DFT results

compound	space group	theory	shear modulus [GPa]	Young's modulus [GPa]
CsPb2I5	I4/mcm	r²SCAN+rVV10	10	24